First-principles data

ωB97X-D3(BJ) run on TaF4I + HI → TaF3I2 + HF (gas-phase protonolysis) finished: Ta-F distance (reacting bond in the first reactant) = 1.88 Å, Ta-F Mayer bond order (reacting bond in the first reactant) = 1.04, Hirshfeld charge on the Ta in the first reactant = 0.86 e, H-I distance (reacting bond in the second reactant) = 1.61 Å, H-I Mayer bond order (reacting bond in the second reactant) = 0.99